1. NbSrNO2 (space group Ima2, orthorhombic), As_N center, 1 out of 6: PET-OMat-S (machine-learned potential) substitution energy 2.98 eV
2. YAP (AlYO3), Ge_O center (5-fold site), 1 out of 24: MS-B86bl (remark: doubtful: it includes the strain energy of another functional's geometry) substitution energy 12.04 eV
3. K4SnO4 (space group P-1), Sr substituting for K (site 4 of 4), 1 in 16: MACE-MPA-0 (machine-learned potential) substitution energy -2.05 eV
4. MoTaS3Se (space group P3m1, trigonal), Sb_Se center (next to 3 Ta), 1 out of 6: HSE06+D3(BJ) (remark: doubtful: it includes the strain energy of another functional's geometry) substitution energy 1.93 eV
5. V3C (space group Cmcm, orthorhombic), O_C center, 1 out of 6: r2SCAN substitution energy -1.54 eV
6. AlInScN3 (space group P2/m, monoclinic), Si_Al center, 1 out of 4: PET-OMat-S+D3(BJ) (machine-learned potential) substitution energy 1.46 eV
7. Mn2AuS4 (space group Fd-3m), Bi substituting for Au, 1 in 4: PBEsol substitution energy 1.08 eV
8. zircon-type ZrSiO4, Mo_Zr center, 1 out of 6: r2SCAN substitution energy 7.52 eV
9. In8P5Sb3 (space group P1, triclinic), Se_Sb center (site 1 of 3), 1 out of 6: LDA (remark: doubtful: it includes the strain energy of another functional's geometry) substitution energy -0.50 eV
10. stannite Cu2ZnGeSe4 (space group I-42m), Sn substituting for Cu, 1 in 8: r2SCAN+rVV10 substitution energy 2.10 eV
11. FeTa4P (space group P4/mcc, tetragonal), Pt_Fe center, 1 out of 4: PBEsol substitution energy -0.50 eV
12. ZnAg2Ca3 (space group C2/m, monoclinic), Cd_Ag center, 1 out of 8: PBEsol substitution energy -0.07 eV
13. YSi3 (space group I4/mmm, tetragonal), Ru_Y center (17-fold site), 1 out of 8: r2SCAN+rVV10 (remark: doubtful) substitution energy 2.54 eV
14. Au4CuInSn6 (space group R3), Pt substituting for Au (site 1 of 4), 1 in 8: r2SCAN+SOC (remark: doubtful: it includes the strain energy of another functional's geometry) substitution energy -0.92 eV
15. Hf3Ti2C5 (space group C2/m), Ag substituting for Ti, 1 in 6: r2SCAN+SOC (remark: doubtful: it includes the strain energy of another functional's geometry) substitution energy 7.15 eV
16. Mo2Nb2S5Se3 (space group P1, triclinic), P_Se center (site 1 of 3), 1 out of 6: r2SCAN+D3(BJ) substitution energy 1.48 eV